{"formula": "Ga2 O5 Zn2", "sg": "R3m, rhombohedral", "xc": "DFT-r2SCAN", "calculated density [g/cm^3]": 5.91, "formation energy with respect to competing phases [meV atom⁻¹]": 89, "cohesive energy per atom [eV per atom]": 4.34}
{"formula": "Zn2(CO3)(OH)2", "sg": "P21/c, monoclinic", "xc": "DFT-r2SCAN", "calculated density [g/cm^3]": 4.18, "formation energy with respect to competing phases [meV atom⁻¹]": 0, "cohesive energy per atom [eV per atom]": 4.38}
{"formula": "Cu1 Hf5 Sn3", "sg": "P63/mcm, hexagonal", "xc": "DFT-r2SCAN", "calculated density [g/cm^3]": 11.89, "formation energy with respect to competing phases [meV atom⁻¹]": -13, "cohesive energy per atom [eV per atom]": 5.47, "N(E_F) [per eV per atom]": 0.76}
{"formula": "In1 Pt3 Sn5", "sg": "C2/m, monoclinic", "xc": "DFT-r2SCAN", "calculated density [g/cm^3]": 10.94, "formation energy with respect to competing phases [meV atom⁻¹]": 33, "cohesive energy per atom [eV per atom]": 4.43, "N(E_F) [per eV per atom]": 0.22}
{"formula": "NiIrP", "sg": "F-43m", "xc": "DFT-r2SCAN", "calculated density [g/cm^3]": 11.98, "formation energy with respect to competing phases [meV atom⁻¹]": -21, "cohesive energy per atom [eV per atom]": 5.56, "N(E_F) [per eV per atom]": 0.50}
{"formula": "Na7O(O2)(PO4)", "sg": "P213", "xc": "DFT-r2SCAN", "calculated density [g/cm^3]": 2.53, "cohesive energy per atom [eV per atom]": 3.82}
{"formula": "Cu1 O6 Sr4", "sg": "C2/c, monoclinic", "xc": "DFT-r2SCAN", "calculated density [g/cm^3]": 5.30, "formation energy with respect to competing phases [meV atom⁻¹]": 80, "cohesive energy per atom [eV per atom]": 4.87}
{"formula": "Au8 Ge8 K1 Sc6 Sr1", "sg": "P3m1, trigonal", "xc": "DFT-r2SCAN", "calculated density [g/cm^3]": 8.60, "formation energy with respect to competing phases [meV atom⁻¹]": 9, "cohesive energy per atom [eV per atom]": 4.27, "N(E_F) [per eV per atom]": 0.16}
{"formula": "hcp yttrium", "sg": "P63/mmc, hexagonal", "case": "spin polarisation off", "experiment": "Y (P63/mmc): cohesive energy = 4.4 eV per atom (sublimation energy); Y (hcp, P63/mmc): density = 4.5 g/cm³ (293 K)", "xc": "DFT-r2SCAN", "calculated density [g/cm^3]": 4.41, "cohesive energy per atom [eV per atom]": 4.08, "N(E_F) [per eV per atom]": 1.822}
{"formula": "O5 Si2 Sn1", "sg": "P21/c, monoclinic", "xc": "DFT-r2SCAN", "calculated density [g/cm^3]": 3.76, "formation energy with respect to competing phases [meV atom⁻¹]": 78, "cohesive energy per atom [eV per atom]": 5.89}
{"formula": "H1 N2 Re1", "sg": "P3m1, trigonal", "xc": "r²SCAN+rVV10", "calculated density [g/cm^3]": 10.09, "formation energy with respect to competing phases [meV atom⁻¹]": -87, "cohesive energy per atom [eV per atom]": 5.25}
{"formula": "Th2CSb", "sg": "R-3m", "xc": "r²SCAN+rVV10", "calculated density [g/cm^3]": 9.95, "cohesive energy per atom [eV per atom]": 6.52, "N(E_F) [per eV per atom]": 0.603}
{"formula": "Ac5 Ba1 S3 Sb2 Te1", "sg": "P4/mmm, tetragonal", "case": "spin polarisation off", "xc": "r²SCAN+rVV10", "calculated density [g/cm^3]": 7.08, "cohesive energy per atom [eV per atom]": 5.16, "N(E_F) [per eV per atom]": 0.371}
{"formula": "Mg13AlTe7Se7", "sg": "R3", "xc": "HSEsol", "calculated density [g/cm^3]": 3.65}
{"formula": "monoclinic SFWO", "xc": "DFT-r2SCAN", "calculated density [g/cm^3]": 6.86, "formation energy with respect to competing phases [meV atom⁻¹]": 6, "cohesive energy per atom [eV per atom]": 6.00, "N(E_F) [per eV per atom]": 0.19}
{"formula": "Li3 Ni3 O7 Ta1", "sg": "R3, rhombohedral", "xc": "r²SCAN+U+rVV10", "calculated density [g/cm^3]": 6.43, "formation energy with respect to competing phases [meV atom⁻¹]": 27}
{"formula": "HgCdBe2Te4", "sg": "I-4", "xc": "r²SCAN+rVV10", "calculated density [g/cm^3]": 6.30, "formation energy with respect to competing phases [meV atom⁻¹]": 16, "cohesive energy per atom [eV per atom]": 2.87}
{"formula": "Ag12 Al5 B1", "sg": "Amm2, orthorhombic", "xc": "DFT-r2SCAN", "calculated density [g/cm^3]": 8.22, "formation energy with respect to competing phases [meV atom⁻¹]": 188, "cohesive energy per atom [eV per atom]": 3.13, "N(E_F) [per eV per atom]": 0.27}
{"formula": "Ga1 Rh2 Ti1", "sg": "P4/mmm, tetragonal", "xc": "DFT-PBEsol", "calculated density [g/cm^3]": 9.66, "N(E_F) [per eV per atom]": 0.67}
{"formula": "As4 Cd1 Sn1", "sg": "Pnma, orthorhombic", "xc": "r²SCAN+rVV10", "calculated density [g/cm^3]": 5.35, "formation energy with respect to competing phases [meV atom⁻¹]": 161, "cohesive energy per atom [eV per atom]": 2.80}
{"formula": "Ac1 O4 Ta1", "sg": "C2/c, monoclinic", "xc": "r²SCAN+rVV10", "calculated density [g/cm^3]": 8.93, "cohesive energy per atom [eV per atom]": 7.48}
{"formula": "Ho3 Li4 Sc1 Te8", "sg": "P-3m1, trigonal", "xc": "r²SCAN+rVV10", "calculated density [g/cm^3]": 6.03, "formation energy with respect to competing phases [meV atom⁻¹]": 3}
{"formula": "Sb1 Si2 Y2", "sg": "R-3m, rhombohedral", "xc": "DFT-r2SCAN", "calculated density [g/cm^3]": 5.10, "cohesive energy per atom [eV per atom]": 4.89, "N(E_F) [per eV per atom]": 0.286}
{"formula": "zirconium(III) nitride (ZrN)", "sg": "P63/mmc, hexagonal", "experiment": "ZrN (cubic, Fm-3m): cohesive energy = 7.51 eV per atom (atomization energy from thermochemical data at 298 K); ZrN (fcc, Fm-3m): density = 7.32 g/cm³", "xc": "DFT-r2SCAN", "calculated density [g/cm^3]": 7.25, "formation energy with respect to competing phases [meV atom⁻¹]": 59, "cohesive energy per atom [eV per atom]": 7.13, "N(E_F) [per eV per atom]": 0.25}
{"formula": "Cd3 Mg1 Te4", "sg": "Pmn21, orthorhombic", "xc": "DFT-r2SCAN", "calculated density [g/cm^3]": 5.18, "formation energy with respect to competing phases [meV atom⁻¹]": 4, "cohesive energy per atom [eV per atom]": 2.44}
{"formula": "Cd7 Gd1 Ge1 Se8 Te7 Zn8", "sg": "R3m, rhombohedral", "xc": "r²SCAN+rVV10", "calculated density [g/cm^3]": 5.64, "formation energy with respect to competing phases [meV atom⁻¹]": 114, "cohesive energy per atom [eV per atom]": 2.82}
{"formula": "α-hexaboron monoxide", "experiment": "density = 2.65 g/cm³ (B4C type, powder, calculated from cell for B12O2, X-ray density)", "xc": "DFT-r2SCAN", "calculated density [g/cm^3]": 2.62, "formation energy with respect to competing phases [meV atom⁻¹]": -41, "cohesive energy per atom [eV per atom]": 6.47}
{"formula": "Ca1 K2 O4 Sn1", "sg": "Pbcm, orthorhombic", "xc": "r²SCAN+rVV10", "calculated density [g/cm^3]": 4.27, "formation energy with respect to competing phases [meV atom⁻¹]": -31, "cohesive energy per atom [eV per atom]": 4.59}
{"formula": "Pd3 W1", "sg": "P63/mmc, hexagonal", "case": "spin polarisation off", "xc": "DFT-r2SCAN", "calculated density [g/cm^3]": 14.05, "cohesive energy per atom [eV per atom]": 5.01, "N(E_F) [per eV per atom]": 0.732}
{"formula": "In15Sn16SbO56", "sg": "R-3m", "xc": "DFT-r2SCAN", "calculated density [g/cm^3]": 7.15, "formation energy with respect to competing phases [meV atom⁻¹]": 105, "cohesive energy per atom [eV per atom]": 4.58}
{"formula": "Si3C3H4", "sg": "C2221, orthorhombic", "xc": "DFT-r2SCAN", "calculated density [g/cm^3]": 2.03, "formation energy with respect to competing phases [meV atom⁻¹]": 52, "cohesive energy per atom [eV per atom]": 4.81}
{"formula": "barium monotelluride (BaTe)", "sg": "P-3m1, trigonal", "experiment": "BaTe (Fm-3m): density = 5.13 g/cm³ (298 K), cohesive energy = 707 kJ/mol, or 3.66 eV per atom (heats of formation)", "xc": "r²SCAN+rVV10", "calculated density [g/cm^3]": 5.10, "formation energy with respect to competing phases [meV atom⁻¹]": 34, "cohesive energy per atom [eV per atom]": 4.44}